First-principles data

## amorphous InGaZnO4 surface model (OH coverage = 6.9 nm⁻²), band of the symmetric Si-O stretch of O bonded to C and Si (mixed with the O-C stretch of CH2 bonded to C and O; Ga-O stretch of O bonded to Ga and Si; one mode per cell) at the reacting site after the step O-H* + Si(OEt)4 → O-Si(OEt)3* + EtOH, 1.2 nm² cell
r2SCAN+rVV10 results
remark: not checked against measurements; one small patch, and a learned potential made the glass; the product may have lower forms
infrared intensity (per cell, field normal to the surface): 1.1 km/mol

## wurtzite GaN (space group P6_3mc, #186), Li_Ga–Sn_Ga complex, charge 0, spin 1/2, about C1 symmetry, nucleus: Ga with 4 N at 1.92 to 1.95 Å, 1.94 Å from the atom with the most spin
PBEsol on HSE06 geometries results
remark: the isotropic part lacks core polarization
isotropic ⁶⁹Ga hyperfine coupling a: -73.6 MHz
axial ⁶⁹Ga hyperfine coupling b (A∥ = a + 2b): -1.57 MHz

## a-Si:H with 10 at.% H (H12Si108 model), reaction Si-H + H2S → Si-SH + H2 of one molecule with one Si-H bond, at one 1.49 Å bond picked for a low transition state, with the attacked Si bonded to 1 H and 3 Si, and the leaving H to 1 Si, in the product
r2SCAN+rVV10 results
remark: a learned potential made the glass
Bader charge of the attacked Si: 0.56 e
Bader charge of the molecule's S: -0.58 e

## Mo(110), with half a layer of O in threefold hollows (2×1), C atom (in C11H19O2; bonded to 3 H and C; one of 6 alike) of reacted 2,2,6,6-tetramethyl-3,5-heptanedione (enol) (split into C11H19O2 (on Mo) and H (on O)), coverage 0.55 per nm²
RPBE ΔSCF on r2SCAN+rVV10 geometries results
remark: not checked against measurements; other products may be lower
core-level C 1s binding-energy shift (relative to C bonded to 3 H and C in gaseous Hthd, a mean over 6 such atoms, after adding the adsorbate-free surface's work function): -0.51 eV

## hydroxyl-covered monoclinic HfO2(-111) with OH densities of 2.3 nm⁻² (terminal) and 2.3 nm⁻² (bridging), Zn atom (bonded to 2 O of the surface) of the adsorbed product of the step O-H* + O-ZnEt* → (O)2Zn* + C2H6 (earlier: ZnEt2 binds at O-H and loses Et as C2H6), coverage 0.76 per nm²
r2SCAN on r2SCAN+rVV10 geometries results
remark: the product may have lower forms
Bader charge of Zn (ground state): 1.15 e
Bader charge of Zn (with the core hole, counting its charge): 1.71 e
adsorbate's gain of Bader electrons with the core hole (which overstates the charge transfer): 0.43

## the product complex of the gas-phase protolysis HfH2(CH3O)2 + H2 → HfH3(CH3O) + CH3OH, singlet
PW6B95-D3(BJ)//ωB97X-D3(BJ) results
remark: not checked against measurements
enthalpy at 298 K relative to the separated reactants: 116.4 kJ/mol

## wurtzite AlN with Mg on 37.5% of the cation sites and Mo on 12.5% of the cation sites, stress-free, one quasi-random Al24Mg18Mo6N48 cell, uniform polarization reversal through the layered hexagonal structure
HSE06 on r2SCAN+rVV10 geometries results
remark: an electronic state is unsure; a structure has almost no gap, so the k-mesh may be too coarse; a structure wasn't relaxed in its final electronic state
calculated band gap (at the transition state): 0.43 eV

## (0001) face of beta-Si3N4 bearing 6.0 NH2 and 6.0 NH species per square nanometre, C atom (in a molecule with no bond to the surface; bonded to 3 H and C; one of 4 alike) of intact adsorbed Hf(NEtMe)4, coverage 0.67 per nm²
PBEsol ΔSCF on r2SCAN+rVV10 geometries results
remark: its lab check passed, but had no case like this
core-level C 1s binding energy (from the vacuum level of the adsorbate-free surface, calibrated to one measured line): 289.61 eV

## gas-phase conversion of TiI4 to Ti(CH3CH2O)I3 via protonolysis by CH3CH2OH with release of HI
ωB97M-V//ωB97X-D3(BJ) results
remark: this method missed its lab check on transition metals' reaction enthalpies
reaction enthalpy at 298 K: -42.5 kJ/mol
Gibbs energy of reaction at 100 °C and 1 bar: -45.7 kJ/mol
Gibbs energy of reaction at 200 °C and 1 bar: -46.2 kJ/mol
Gibbs energy of reaction at 300 °C and 1 bar: -46.8 kJ/mol
Gibbs energy of reaction at 400 °C and 1 bar: -47.4 kJ/mol

## cubic C (space group Fd-3m, #227), point defect W_C, net spin 1 μB at charge +1 and 2 μB at charge 0
HISS results
remark: such values missed their lab check
relaxation energy (charge +1, from the geometry of charge 0): 0.07 eV
Huang Rhys factor (charge +1, from the geometry of charge 0): 0.93
effective phonon energy (charge +1, along the +1/0 configuration coordinate): 73 meV
relaxation energy (charge 0, from the geometry of charge +1): 0.08 eV
Huang Rhys factor (charge 0, from the geometry of charge +1): 1.0
effective phonon energy (charge 0, along the +1/0 configuration coordinate): 81 meV

## a-Ga-Zn-O (cation ratio Ga:Zn = 1:1), H atom (neighbours Ga at 1.55 Å (which has 3 O); nearest O at 2.68 and 2.71 Å) at interstitial H (charge -1; as H on metal; nearest metals Ga at 1.6 Å, Ga at 2.5 Å, Zn at 2.7 Å, Ga at 2.8 Å and Zn at 3.0 Å)
r2SCAN meta-GGA results
remark: such values missed their lab check, which had only other elements; a learned potential made the glass; usually not the lowest form at this charge; includes a lasting rearrangement of the glass
quadrupole coupling C_Q of ²H: 0.078 MHz
field-gradient asymmetry η: 0.04

## clean Ge(001)-2×1 with −3.0% in-plane biaxial strain, neutral In atom on Ge's site, 1.20 nm² cell
RPBE//r2SCAN+rVV10 results
remark: r2SCAN+rVV10 missed its lab check
segregation energy from the ninth atomic layer to the top atomic layer (negative if favourable): -1.08 eV
segregation energy from the ninth atomic layer to the second atomic layer (negative if favourable): -0.48 eV
segregation energy from the ninth atomic layer to the third atomic layer (between the dimer rows) (negative if favourable): -0.43 eV
segregation energy from the ninth atomic layer to the fourth atomic layer (between the dimer rows) (negative if favourable): -0.20 eV
segregation energy from the ninth atomic layer to the fourth atomic layer (under a dimer row) (negative if favourable): -0.10 eV
segregation energy from the ninth atomic layer to the sixth atomic layer (negative if favourable): -0.07 eV

## scission of surface-bound SiIOCH(CH3)2 into surface-bound CH3CH(CH3)O and SiI on the Si/Ti termination of Ti5Si3(0001)
harmonic transition-state theory on RPBE//rev-vdW-DF2 results
remark: the program warned about an electronic state; the barrier may be too low, as DFT didn't follow the whole path
log10 of the forward rate constant in s⁻¹ (200 °C): 8.4
log10 of the forward rate constant in s⁻¹ (300 °C): 9.2
log10 of the forward rate constant in s⁻¹ (400 °C): 9.8
log10 of the backward rate constant in s⁻¹ (300 °C, per site at unit coverages): 4.9

## 4H-SiC (space group P63mc), B on Si's site next to Ge on Si's site, 4H polytype, charge 0, spin 1/2, on the hexagonal site of Si and the hexagonal site of Si, about C1 symmetry, nucleus: Si with 4 C at 1.86 to 1.89 Å, 1.86 Å from the atom with the most spin, the higher in isotropic coupling's size of 2 such
HSE06 hybrid DFT results
remark: the isotropic part lacks core polarization
isotropic ²⁹Si hyperfine coupling a: 26.8 MHz
axial ²⁹Si hyperfine coupling b (A∥ = a + 2b): 0.73 MHz

## wurtzite AlN (space group P63mc), Ge on Al's site next to Mg on Al's site, charge -1, spin 1/2, about C1 symmetry, nucleus: Al with 4 N at 1.86 to 1.91 Å, 3.15 Å from the atom with the most spin
r2SCAN on HSE06 geometries results
remark: this charge is never the stable one; rough, as it's sensitive to the k-mesh; the isotropic part lacks core polarization
isotropic ²⁷Al hyperfine coupling a: 11.7 MHz
axial ²⁷Al hyperfine coupling b (A∥ = a + 2b): 1.26 MHz

## Al–I bond scission in Al(Me-amd)I2* yielding Al(Me-amd)I* + I* on the Al/Ir termination of IrAl(110), Me-amd: N,N'-dimethylacetamidinate
optB88-vdW//rev-vdW-DF2 results
remark: the same calculation in rev-vdW-DF2 missed its lab check; an adsorbate has partly split; the barrier may be too low, as DFT didn't follow the whole path
activation barrier from the adsorbed reactant: 0.09 eV

## Q³ α-cristobalite SiO2(101) surface (4.9 SiOH nm⁻²), band of the scissor of CH2 bonded to two C (one mode per cell) at the reacting site before the step O-Ru(EtCp)* + N2H4 → O-Ru(NHNH2)* + EtCpH (earlier: Ru(EtCp)(dmpd) binds at O-H and loses dmpd as Hdmpd; dmpd = 2,4-dimethylpentadienyl), 1.6 nm² cell
DFT (PBEsol) results
remark: not checked against measurements; another conformer than in r2SCAN+rVV10
infrared intensity (per cell, field normal to the surface): 0.6 km/mol

## solid Al(C8H11N2)2(Me) (C8H11N2 has SMILES CC(C)N=Cc1ccc[n-]1), molecular crystal, space group P21/c, 8 formula units per primitive cell
rev-vdW-DF2 results
remark: this method missed its lab check on differences between like compounds; this functional's sublimation energies depend on the pseudopotentials
static sublimation energy (no vibrations): 135.7 kJ/mol
sublimation enthalpy at 298 K (estimated as the static energy minus 2RT): 130.8 kJ/mol
energy to separate the crystal into unrelaxed molecules: 140.9 kJ/mol
energy change of a free molecule on relaxing from its shape in the crystal: -5.2 kJ/mol

## CCHCHCC/Ir(100) adsorption system
rev-vdW-DF2 results
shortest bond from adsorbate C to surface Ir: 1.86 Å
longest C-C bond length within the adsorbate: 1.47 Å
C-H bond length within the adsorbate: 1.09 Å

## ordered Hf0.5Zr0.5O2 (space group Pc, #7), La_Hf–Y_Hf complex, polar orthorhombic phase, Hf and Zr in alternate (001) planes, charge 0
r2SCAN meta-GGA results
Bader charge of O (one atom 4.2 Å from the defect's centre): -1.34 e
Bader charge of Zr (one atom 4.8 Å from the defect's centre): 2.65 e
Bader charge of O (one atom 5.4 Å from the defect's centre): -1.34 e
Bader charge of O (one atom 6.5 Å from the defect's centre): -1.30 e

## second transition state in the aqueous cleavage of the Si-Si bond of Si(OH)3-Si(SiH3)2GeH3 (a cluster model of SiGe) by water, 3 further explicit waters, in pure water, associative path; at this point: Si-Si breaks
B3LYP-D4/C-PCM results
Si-Si distance (bond to the leaving group): 3.161 Å
magnitude of the imaginary frequency: 59 cm-1

## reaction Ru(acac)2(CO)2* → Ru(acac)(CO)2* + acac* on Ru(10-11), acac: acetylacetonate
optB88-vdW//rev-vdW-DF2 results
remark: this method puts whole depositions too far uphill
reaction energy (each species adsorbed separately): -1.22 eV

## the gas-phase ligand exchange Ti(CH3)Cl3 + BCl3 → TiCl4 + BCl2CH3
CCSD(T)//ωB97X-D3(BJ) results
remark: not checked against measurements; its basis overbinds saddles with such heavy atoms, so the barrier is probably too low
activation enthalpy at 298 K (from separated reactants, singlet path): 73.6 kJ/mol

## cubic RuTi (space group Pm-3m, #221), point defect Ta_Ti, rich limits set by the pure elements or spontaneous vacancies, ignoring other compounds
r2SCAN meta-GGA results
remark: not checked against measurements
solution energy (Ru-rich, Ta from bulk Ta): -1.04 eV
solution energy (Ti-rich, Ta from bulk Ta): 0.66 eV